When K$_{2}$CdGeSe$_{3}$S (Cmc2$_{1}$) is calculated with DFT (r2SCAN), the ΔE relative to the Cm configuration is -0.480 meV atom⁻¹.
We ran PBEsol+SOC on NaDySSe (R3m) and found that its magnetization M is 1.23 Bohr magnetons per atom.